First-principles data

Q: What does DFT (r2SCAN) give for the (100) facet of YMgO (Cmce, no. 64) (remark: on the Y side of (100), next to Y)?
A: The DFT-r2SCAN energy of side-by-side H2 dissociation products is -1.70 eV and the H2 dissociation TS energy (r2SCAN) is 0.05 eV.

Q: What does DFT (r2SCAN) give for the (110) surface of Cr2VMo2O12 (Pbcn)?
A: The surface energy γ is 0.68 J/m².

Task: estimate the r2SCAN+rVV10 result for CsRbPdGe2 (Pmma).
Answer: density 4.69 g/cc, energy relative to competing phases 108 meV atom⁻¹, E_coh 3.08 eV/atom and DOS at the Fermi level 0.37 per eV per atom

Q: What does r2SCAN+rVV10 give for Zr2Ge2SiTe (Cmcm, no. 63)?
A: The volume is 20.1 Å3/atom.

Q: What does r2SCAN+rVV10 give for Cs2PbC14Bi6 (P1, no. 1)?
A: The K0 is 49 GPa.

Task: estimate the DFT (r2SCAN) result for Na2CaP2O7 (P-1).
Answer: G-modulus 28 GPa and Young's modulus 70 GPa

Q: What does DFT (r2SCAN) give for ε-FeSi (no spin)?
A: The volume is 10.7 Å3/atom.

Task: estimate the r2SCANh result for Ag23PbHgO4(PO4)7 (P1).
Answer: density 6.75 g/cc